compound	system	method	remark	result
free pair of neutral argon and thallium atoms	spin treatment: unrestricted, state: lowest found	scalar-relativistic Hartree-Fock	unlike r2SCAN's	net number of unpaired spins (0.45 Å apart) 3
bare anatase TiO2(101) slab	ordered monolayer of the phosphonic acid C18H39O3P (R-PO(OH)2 → RPO3H* + H*, R = octadecyl, H* on a surface anion), 3.45 × 10¹⁴ molecules/cm², 2 per cell	rev-vdW-DF2	-	number of gauche bonds in the tails 0 per cell; mean number of bonds to the surface 1.5 per molecule; mean bond length from the molecule's O to the surface's Ti 2.00 Å